First-principles data

Compound	Space group	Method	Volume [Å^3/atom]
AgCuAl2Te4	I-42m	r²SCAN+rVV10	29